{"formula": "Ga3AuV12", "sg": "Pmmm", "case": "neutral Au-on-Ga antisite defect (site 1 of 2), 32-atom cell", "xc": "DFT-r2SCAN", "DOS within ~0.4 eV of E_F [states/eV per atom]": 1.234}
{"formula": "Cu5Ni2Pt", "sg": "Pbam", "case": "Ag replacing Pt, 1 in 4", "xc": "DFT-PBEsol", "ΔE_sub [eV]": 0.83}
{"formula": "InSnVBr6", "sg": "P312", "case": "Tl substituting for In, 1 in 6", "xc": "DFT-PBEsol", "total magnetization of the cell [μB]": 12, "largest local spin magnetic moment μ_spin [μB]": 1.995}
{"formula": "BiCu6SbTe8", "sg": "Amm2", "xc": "DFT-HSE06", "DOS within ~0.4 eV of E_F [states/eV per atom]": 0.261}
{"formula": "MgCu2SiS2Se2", "sg": "C2", "xc": "DFT-r2SCAN", "unit-cell parameter a [angstrom]": 11.83, "lattice parameter b [angstrom]": 5.531, "c-axis lattice parameter [angstrom]": 5.544}
{"formula": "Nb2TaGe2", "sg": "P4/mbm", "case": "(100) slab, 6.8 Å film", "xc": "DFT-r2SCAN", "work function [eV]": 4.29}
{"formula": "Ti2TaSi3", "sg": "P2/m", "case": "neutral vacancy on the Ta sublattice, 36-atom cell, from the pure elements", "xc": "DFT-r2SCAN", "E_f [eV]": 1.70}
{"formula": "TaHf3SiC", "sg": "Aem2", "xc": "DFT-r2SCAN", "DOS within ~0.4 eV of E_F [states/eV per atom]": 0.391, "G_VRH [GPa]": 123.6, "VRH-averaged elastic modulus E [GPa]": 301.7, "Voigt-Reuss-Hill Poisson ratio ν_VRH": 0.220, "v_L (polycrystal) [km s⁻¹]": 5.126, "polycrystalline transverse sound velocity [km s⁻¹]": 3.070}
{"formula": "Al3Ni2Pd", "sg": "P4/mmm", "case": "(101) slab, 8.3 Å film", "xc": "DFT-r2SCAN", "DOS within ~0.2 eV of E_F [states/eV per atom]": 0.515}
{"formula": "Sn2Pb3S3Se2", "sg": "I4mm", "case": "(100) slab, 8.4 Å film", "xc": "PET-MAD-S 1.6 (machine-learned potential)", "surface energy σ [J/m^2]": 0.19}
{"formula": "Sn2PtIrMg4", "sg": "P-6m2", "xc": "r²SCAN+rVV10", "DOS within ~0.4 eV of E_F [states/eV per atom]": 0.192}
{"formula": "In2S3", "sg": "R-3c", "case": "Br substituting for S, 1 in 18", "xc": "MACE-MPA-0 (machine-learned potential)", "ΔE_sub [eV]": -0.53}
{"formula": "Rh7Ta", "sg": "Fm-3m", "case": "neutral O in an interstitial position, 32-atom cell, Rh-rich", "xc": "MACE-MPA-0 (machine-learned potential)", "E_f [eV]": 0.83}
{"formula": "Co2VSi3", "sg": "R3m", "xc": "PET-OMat-S (machine-learned potential)", "wavenumber of the lowest-lying optical phonon at the Brillouin zone centre (negative if imaginary) [cm⁻¹]": 154.1}
{"formula": "CuNiZr4", "sg": "P4/mcc", "case": "(101) slab, 4.0 Å film", "xc": "DFT-r2SCAN", "surface energy σ [J/m^2]": 1.80}
{"formula": "Mo10B4AsP", "sg": "I422", "xc": "PET-OMat-S (machine-learned potential)", "G_VRH [GPa]": 105.0, "VRH-averaged elastic modulus E [GPa]": 277.1, "maximum zone-centre phonon frequency ω_max of the modelled cell [cm⁻¹]": 581.2, "ΔH_mix relative to Mo5B2P (I4/mcm) and Mo5B2As (I4/mcm) [meV per atom]": 1.686, "Voigt-Reuss-Hill Poisson ratio ν_VRH": 0.320, "v_L (polycrystal) [km s⁻¹]": 6.617}
{"formula": "C11b AlCr2", "sg": "I4/mmm", "lab value": "a = 3, c = 8.63 Å (C11)", "xc": "DFT-r2SCAN", "unit-cell parameter a [angstrom]": 2.929, "c-axis lattice parameter [angstrom]": 8.636}
{"formula": "Sn4NbS6Se4", "sg": "P3m1", "case": "Bi replacing Se (site 3 of 4), 1 in 12", "xc": "rVV10", "remark": "doubtful: the cells may differ in a second way, such as a distortion that only some of them made, so their differences needn't come from the stated change", "ΔE_sub [eV]": 0.42}
{"formula": "BaFeRhAs2", "sg": "I-4m2", "case": "neutral Fe vacancy, 25-atom cell, from the pure elements", "xc": "DFT-PBEsol", "E_f [eV]": 0.83}
{"formula": "SrSiV2O8", "sg": "P-3", "case": "(10-10) slab, 13.8 Å film", "xc": "DFT-HSE06", "E_vac − E_VBM [eV]": 9.36}
{"formula": "LiNbTe2", "sg": "P63/mmc", "case": "neutral Te-on-Li antisite, 32-atom cell", "xc": "MS0", "remark": "doubtful", "total magnetization of the cell [μB]": 1.003, "largest local spin magnetic moment μ_spin [μB]": 0.217}
{"formula": "Pt2Mo5Nb", "sg": "P-4m2", "xc": "DFT-r2SCAN", "DOS within ~0.4 eV of E_F [states/eV per atom]": 1.018, "ΔH_mix relative to Mo3Pt (Pm-3n) and Nb3Pt (Pm-3n) [meV per atom]": -1.584}
{"formula": "BiSnIn", "sg": "F-43m", "case": "(110) slab, 12.9 Å film", "xc": "DFT-PBEsol", "surface energy σ [J/m^2]": 0.34}
{"formula": "Hf2NbAg", "sg": "P4/mmm", "case": "neutral Hf vacancy, 32-atom cell, from the pure elements", "xc": "DFT-r2SCAN", "E_f [eV]": 2.63}
{"formula": "ZnHg4CdS6", "sg": "Cm", "case": "(010) slab, 6.1 Å film", "xc": "DFT-HSE06", "average nearest-neighbor distance [angstrom]": 2.431, "vertical distance between the film's topmost and bottommost nuclei [angstrom]": 4.452, "minimum interatomic distance [angstrom]": 2.370}
{"formula": "GaIr4Y4", "sg": "C2/m", "case": "neutral vacancy on the Ir sublattice (10-fold site), 27-atom cell", "xc": "DFT-HSE06", "DOS within ~0.4 eV of E_F [states/eV per atom]": 0.457}
{"formula": "UB2C", "sg": "Pmma", "case": "(001) slab, 8.1 Å film", "xc": "DFT-HSE06", "DOS within ~0.2 eV of E_F [states/eV per atom]": 0.477}
{"formula": "FeMn2", "sg": "C2/c", "xc": "MEAM (force field)", "V/N [Å³/atom]": 12.2}
{"formula": "Mg2LaZn3", "sg": "P6/mmm", "case": "Cd substituting for Mg, 1 in 12", "xc": "vdW-DF2", "ΔE_sub [eV]": 0.20}
{"formula": "Ga8P6AsSb", "sg": "Amm2", "case": "neutral P vacancy (site 2 of 3), 32-atom cell", "xc": "DFT-HSE06", "theoretical largest energy gap near the Fermi level [eV]": 0.502, "theoretical energy gap between occupied and unoccupied states [eV]": 0.000}
{"formula": "β-CrRbCl3", "case": "(100) slab, 18.0 Å film", "xc": "SOGGA", "remark": "not the ground state; doubtful: it includes the strain energy of another functional's geometry", "surface energy σ [J/m^2]": 0.13}
{"formula": "CoMo2Ti3", "sg": "P4/mmm", "xc": "EAM (force field)", "remark": "without LO-TO splitting", "ω_max(Γ) [cm⁻¹]": 260}